1. SrPbTi₂O₆ [Fm3̄m]: RPBE (remark: doubtful: the cell and its end members may not have kept one structure) ΔH_mix relative to SrTiO₃ (Pm3̄m) and PbTiO₃ (Pm3̄m) -0.788 meV atom⁻¹